DFT results

the RPA on the spins' coupling (on r2SCAN+U's orbitals) predicts that EuLu2O4 [Pnma, No. 62] (remark: too small to rank the orders) has a FM stabilisation energy in the random-phase approximation (RPA) of 0.0 meV per magnetic atom.

the RPA on the spins' coupling (on r2SCAN+U's orbitals) gives BaNpO4 [Pbcm, No. 57] (remark: too small to rank the orders) a FM stabilisation energy in the random-phase approximation (RPA) of 2 meV per magnetic atom.